Calculated properties

When a Si dangling bond (backed by three Si) near the interface of SiO2 on Si(001) (0.7 Å into the Si from interface 2, total charge 0, reaction: Si• + H2 → Si-H + H) is calculated with r2SCAN (remark: one path at one site in one model; the released atom ends up bonded, not free; an end point may not be fully relaxed; the same calculation in HSE06 missed its lab check), the EIS relative to neutral DB + H2(g) is -0.01 eV, the EFS relative to neutral DB + H2(g) is 0.09 eV and the ΔE of reaction, isolated reactants to isolated products is 1.25 eV.
When a C dangling bond (backed by three Si) near the interface of SiO2 on 4H-SiC(1-100) (0.2 Å into the 4H-SiC from interface 1, total charge 0, reaction: C• + H2 → C-H + H) is calculated with r2SCAN (remark: one path at one site in one model; the same calculation in HSE06 missed its lab check), the EIS relative to neutral DB + H2(g) is -0.02 eV, the ΔETS vs. DB⁰ + H2(g) is 0.49 eV, the EFS relative to neutral DB + H2(g) is 0.10 eV and the ΔE of reaction, isolated reactants to isolated products is 0.18 eV.